Au3In5Sn intermetallic [Imm2, no. 44], (010) facet, slab thickness = 13.9 Å; r²SCAN; workfunction 4.25 eV
MgZrRh intermetallic [Pnma, no. 62], (001) facet, slab thickness = 12.2 Å; r2SCAN+rVV10; workfunction 3.52 eV
Co2AuCu3Sn6 [P312], (11-20) surface, 10.6 Å film; GGA-PBEsol; workfunction 4.37 eV
Hf8Sn intermetallic [I4/mmm, no. 139], (110) facet, slab thickness = 13.4 Å; GGA-PBEsol; workfunction 4.24 eV